Computed values

HSE06 + SOC predicts that hole carriers in 3R-gallium selenide has a Seebeck coefficient (1e+18 cm⁻³ doping, 300 K) of 430 uV/K, a Seebeck coefficient (1e+19 cm⁻³ doping, 300 K) of 237 uV/K, a Seebeck coefficient (1e+20 cm⁻³ doping, 300 K) of 83 uV/K and a Seebeck coefficient (1e+21 cm⁻³ doping, 300 K) of 20 uV/K.
r²SCAN + SOC gives holes in α-TeO2 (P41212) a Seebeck coefficient (1e+18 cm⁻³ doping, 300 K) of 727 uV/K, a Seebeck coefficient (1e+19 cm⁻³ doping, 300 K) of 528 uV/K, a Seebeck coefficient (1e+20 cm⁻³ doping, 300 K) of 331 uV/K and a Seebeck coefficient (1e+21 cm⁻³ doping, 300 K) of 144 uV/K.
HSE06 + SOC gives CB electrons in SnWO4 (tin tungstate) (P21/c) a Seebeck coefficient (1e+18 cm⁻³ doping, 300 K) of -667 uV/K, a Seebeck coefficient (1e+19 cm⁻³ doping, 300 K) of -468 uV/K, a Seebeck coefficient (1e+20 cm⁻³ doping, 300 K) of -272 uV/K and a Seebeck coefficient (1e+21 cm⁻³ doping, 300 K) of -85 uV/K.
r²SCAN + SOC gives electrons in HoN (Fm-3m) (remark: The undoped crystal's own electrons and holes change the coefficient by 10 μV/K or more up to 10¹⁸ per cm³ at 600 K and up to 10¹⁹ at 900 K, and the second set's often at heavier doping and lower temperature too. Those values hang on the gap, and on giving electrons and holes the same relaxation time. r2SCAN usually makes a gap too narrow. In the DFT code and without spin-orbit coupling, HSE06 gives these bands a gap of 0.89 eV) a Seebeck coefficient (1e+18 cm⁻³ doping, 300 K) of -416 uV/K, a Seebeck coefficient (1e+19 cm⁻³ doping, 300 K) of -225 uV/K and a Seebeck coefficient (1e+20 cm⁻³ doping, 300 K) of -77 uV/K.
r²SCAN + SOC predicts that hole carriers in KNaNdTaO5 (P4/nmm) has a Seebeck coefficient (1e+18 cm⁻³ doping, 300 K) of 604 uV/K, a Seebeck coefficient (1e+19 cm⁻³ doping, 300 K) of 406 uV/K, a Seebeck coefficient (1e+20 cm⁻³ doping, 300 K) of 209 uV/K and a Seebeck coefficient (1e+21 cm⁻³ doping, 300 K) of 53 uV/K.
HSE06 + SOC gives hole carriers in Ba4BiPO (I4mm) a Seebeck coefficient (1e+18 cm⁻³ doping, 300 K) of 366 uV/K, a Seebeck coefficient (1e+19 cm⁻³ doping, 300 K) of 183 uV/K, a Seebeck coefficient (1e+20 cm⁻³ doping, 300 K) of 62 uV/K and a Seebeck coefficient (1e+21 cm⁻³ doping, 300 K) of 11 uV/K.
HSE06 + SOC gives CB electrons in marcasite-type ruthenium diphosphide (Pnnm) a Seebeck coefficient (1e+18 cm⁻³ doping, 300 K) of -504 uV/K, a Seebeck coefficient (1e+19 cm⁻³ doping, 300 K) of -308 uV/K, a Seebeck coefficient (1e+20 cm⁻³ doping, 300 K) of -133 uV/K and a Seebeck coefficient (1e+21 cm⁻³ doping, 300 K) of -34 uV/K.
HSE06 + SOC predicts that hole carriers in wurtzite cadmium sulfide (P63mc) has a Seebeck coefficient (1e+18 cm⁻³ doping, 300 K) of 565 uV/K, a Seebeck coefficient (1e+19 cm⁻³ doping, 300 K) of 369 uV/K, a Seebeck coefficient (1e+20 cm⁻³ doping, 300 K) of 190 uV/K and a Seebeck coefficient (1e+21 cm⁻³ doping, 300 K) of 67 uV/K.
r²SCAN + SOC gives CB electrons in PbFCl-type HoSF a Seebeck coefficient (1e+18 cm⁻³ doping, 300 K) of -385 uV/K, a Seebeck coefficient (1e+19 cm⁻³ doping, 300 K) of -196 uV/K and a Seebeck coefficient (1e+20 cm⁻³ doping, 300 K) of -60 uV/K.
r²SCAN + SOC predicts that hole carriers in ScAlO3 (scandium aluminate) (R-3) has a Seebeck coefficient (1e+18 cm⁻³ doping, 300 K) of 809 uV/K, a Seebeck coefficient (1e+19 cm⁻³ doping, 300 K) of 610 uV/K, a Seebeck coefficient (1e+20 cm⁻³ doping, 300 K) of 413 uV/K and a Seebeck coefficient (1e+21 cm⁻³ doping, 300 K) of 219 uV/K.
r²SCAN + SOC predicts that CB electrons in Bi2TeS5 (Cmcm) (remark: The undoped crystal's own electrons and holes change the coefficient by 10 μV/K or more up to 10¹⁹ per cm³ at 600 K and up to 10¹⁹ at 900 K, and the second set's often at heavier doping and lower temperature too. Those values hang on the gap, and on giving electrons and holes the same relaxation time. r2SCAN usually makes a gap too narrow. HSE06 gives these bands a gap of 0.59 eV) has a Seebeck coefficient (1e+18 cm⁻³ doping, 300 K) of -461 uV/K, a Seebeck coefficient (1e+19 cm⁻³ doping, 300 K) of -264 uV/K, a Seebeck coefficient (1e+20 cm⁻³ doping, 300 K) of -84 uV/K and a Seebeck coefficient (1e+21 cm⁻³ doping, 300 K) of -8 uV/K.
HSE06 + SOC predicts that hole carriers in AgCd2GaS4 (I-42m) has a Seebeck coefficient (1e+18 cm⁻³ doping, 300 K) of 574 uV/K, a Seebeck coefficient (1e+19 cm⁻³ doping, 300 K) of 380 uV/K, a Seebeck coefficient (1e+20 cm⁻³ doping, 300 K) of 210 uV/K and a Seebeck coefficient (1e+21 cm⁻³ doping, 300 K) of 96 uV/K.
HSE06 + SOC predicts that CB electrons in BaLa2O4 (Fd-3m) has a Seebeck coefficient (1e+18 cm⁻³ doping, 300 K) of -404 uV/K, a Seebeck coefficient (1e+19 cm⁻³ doping, 300 K) of -213 uV/K, a Seebeck coefficient (1e+20 cm⁻³ doping, 300 K) of -70 uV/K and a Seebeck coefficient (1e+21 cm⁻³ doping, 300 K) of -40 uV/K.
r²SCAN + SOC predicts that CB electrons in trirutile LiNbWO6 has a Seebeck coefficient (1e+18 cm⁻³ doping, 300 K) of -725 uV/K, a Seebeck coefficient (1e+19 cm⁻³ doping, 300 K) of -528 uV/K, a Seebeck coefficient (1e+20 cm⁻³ doping, 300 K) of -334 uV/K and a Seebeck coefficient (1e+21 cm⁻³ doping, 300 K) of -162 uV/K.
HSE06 + SOC gives CB electrons in NaCl-type strontium telluride a Seebeck coefficient (1e+18 cm⁻³ doping, 300 K) of -477 uV/K, a Seebeck coefficient (1e+19 cm⁻³ doping, 300 K) of -282 uV/K, a Seebeck coefficient (1e+20 cm⁻³ doping, 300 K) of -112 uV/K and a Seebeck coefficient (1e+21 cm⁻³ doping, 300 K) of -27 uV/K.
HSE06 + SOC predicts that hole carriers in BaLa2Ti3O10 (Cmcm) has a Seebeck coefficient (1e+18 cm⁻³ doping, 300 K) of 687 uV/K, a Seebeck coefficient (1e+19 cm⁻³ doping, 300 K) of 489 uV/K, a Seebeck coefficient (1e+20 cm⁻³ doping, 300 K) of 294 uV/K and a Seebeck coefficient (1e+21 cm⁻³ doping, 300 K) of 126 uV/K.
HSE06 + SOC gives holes in BaY2S4 (Pnma) a Seebeck coefficient (1e+18 cm⁻³ doping, 300 K) of 505 uV/K, a Seebeck coefficient (1e+19 cm⁻³ doping, 300 K) of 309 uV/K, a Seebeck coefficient (1e+20 cm⁻³ doping, 300 K) of 132 uV/K and a Seebeck coefficient (1e+21 cm⁻³ doping, 300 K) of 41 uV/K.
HSE06 + SOC predicts that CB electrons in Ge2S3 (Pnma) has a Seebeck coefficient (1e+18 cm⁻³ doping, 300 K) of -601 uV/K, a Seebeck coefficient (1e+19 cm⁻³ doping, 300 K) of -403 uV/K, a Seebeck coefficient (1e+20 cm⁻³ doping, 300 K) of -207 uV/K and a Seebeck coefficient (1e+21 cm⁻³ doping, 300 K) of -51 uV/K.
HSE06 + SOC gives hole carriers in AgAlSnSe4 (I-4) a Seebeck coefficient (1e+18 cm⁻³ doping, 300 K) of 423 uV/K, a Seebeck coefficient (1e+19 cm⁻³ doping, 300 K) of 242 uV/K, a Seebeck coefficient (1e+20 cm⁻³ doping, 300 K) of 135 uV/K and a Seebeck coefficient (1e+21 cm⁻³ doping, 300 K) of 103 uV/K.
HSE06 + SOC predicts that electrons in GeAsSe (C2/m) has a Seebeck coefficient (1e+18 cm⁻³ doping, 300 K) of -525 uV/K, a Seebeck coefficient (1e+19 cm⁻³ doping, 300 K) of -333 uV/K, a Seebeck coefficient (1e+20 cm⁻³ doping, 300 K) of -162 uV/K and a Seebeck coefficient (1e+21 cm⁻³ doping, 300 K) of -45 uV/K.
r²SCAN + SOC gives hole carriers in LaHBr2 (P63/mmc) a Seebeck coefficient (1e+18 cm⁻³ doping, 300 K) of 680 uV/K, a Seebeck coefficient (1e+19 cm⁻³ doping, 300 K) of 482 uV/K, a Seebeck coefficient (1e+20 cm⁻³ doping, 300 K) of 290 uV/K and a Seebeck coefficient (1e+21 cm⁻³ doping, 300 K) of 132 uV/K.
r²SCAN + SOC gives holes in HfBe5 (P6/mmm) (remark: The undoped crystal's own electrons and holes change the coefficient by 10 μV/K or more up to 10²¹ per cm³ at 300 K, up to 10²¹ at 600 K and up to 10²¹ at 900 K, and the second set's often at heavier doping and lower temperature too. Those values hang on the overlap, and on giving electrons and holes the same relaxation time. HSE06 gives these bands no gap) a Seebeck coefficient (1e+18 cm⁻³ doping, 300 K) of 10 uV/K, a Seebeck coefficient (1e+19 cm⁻³ doping, 300 K) of 10 uV/K, a Seebeck coefficient (1e+20 cm⁻³ doping, 300 K) of 10 uV/K and a Seebeck coefficient (1e+21 cm⁻³ doping, 300 K) of 10 uV/K.
r²SCAN + SOC gives holes in TlPO3 (P21/c) a Seebeck coefficient (1e+18 cm⁻³ doping, 300 K) of 714 uV/K, a Seebeck coefficient (1e+19 cm⁻³ doping, 300 K) of 516 uV/K, a Seebeck coefficient (1e+20 cm⁻³ doping, 300 K) of 322 uV/K and a Seebeck coefficient (1e+21 cm⁻³ doping, 300 K) of 150 uV/K.
HSE06 + SOC gives hole carriers in Mg2HgS3 (Fdd2) a Seebeck coefficient (1e+18 cm⁻³ doping, 300 K) of 611 uV/K, a Seebeck coefficient (1e+19 cm⁻³ doping, 300 K) of 414 uV/K, a Seebeck coefficient (1e+20 cm⁻³ doping, 300 K) of 225 uV/K and a Seebeck coefficient (1e+21 cm⁻³ doping, 300 K) of 77 uV/K.